MoF6 on fluorinated rutile TiO2(110) (5.2 terminal F and 5.2 bridging F per nm²), molecular adsorption, coverage 0.87 nm⁻²
functional: r2SCAN+rVV10
remark: the surface is metastable, as it has a lower form
Bader net charge on the adsorbed molecule or its fragments: 0.00 e
E_vac(after adsorption) − E_vac(before adsorption): -0.09 eV

Rh in Fm-3m, Y_Rh defect
functional: LAK + defect scattering theory
Δρ0/c in the dilute limit: 3.13 μΩ cm per at.%

bare Mo(110) surface, Mo(C6H6)2 adsorbed on a full inhibitor layer of butanethiol (bound by BuSH → C4H9S* + ½ H2; 5.9 per nm²), less one molecule per cell,, 1.54 nm² supercell, gas pressure 10 Pa
functional: transition-state theory on rev-vdW-DF2//r2SCAN+rVV10
remark: not checked against measurements; a structure isn't fully relaxed; with estimated vibrations
log10 of the equilibrium fractional coverage of the molecular (non-dissociated) precursor state at 250 °C, ignoring its reactions: -8.3

HCl-mediated Si–N bond cleavage in the Si(OH)3-N(SiH3)2 cluster model of SiN_x in water, reactants plus 3 explicit H2O, preformed etchant complex conc. 1 M, associative mechanism, alt. to lowest path found
functional: ωB97M-V/SMD//B3LYP-D4
remark: this method missed its lab check; ωB97M-V's Si-N barriers are far below those from measured etch rates
Gibbs free energy barrier at 25 °C (largest rise from the reactants or any preceding minimum): 57.2 kJ/mol